[HSE06 on r2SCAN geometries] amorphous InGaZnO4 (cooled at 3 K/ps), O atom (bonded to 1 In, 1 Ga and 2 Zn; 2.78 Å from the defect) at an O vacancy holding one H (charge -1; as H on metal; the missing O was bonded to 3 Ga; nearest metals Ga at 1.9 Å, Ga at 2.4 Å, Ga at 2.5 Å, Ga at 2.7 Å and Zn at 3.4 Å) (remark: such values missed their lab check; a learned potential made the glass; it may ionize in a larger cell; metals trap two of the electrons, and in HSE06 such forms are almost never as stable as charge +1): ¹⁷O quadrupolar coupling constant C_Q = -3.85 MHz
[PBEsol ΔSCF on r2SCAN+rVV10 geometries] SiO2(101) (α-cristobalite, single SiOH: 4.9 nm⁻²), C atom (in C6H20HfN3O3Sn; bonded to 3 H and N; one of 6 alike) of the adsorbed product of the step Hf-O-H* + Sn(NMe2)4 → Hf-O-Sn(NMe2)3* + HNMe2 (earlier: HfCl4 binds at O-H and loses Cl as HCl, then H2O replaces the grafted group's Cl with OH, releasing HCl (three times)), coverage 0.61 per nm² (remark: not checked against measurements; the product may have lower forms): C 1s CLS w.r.t. C coordinated to 3 H and 1 N in a free Sn(NMe2)4 molecule = 0.43 eV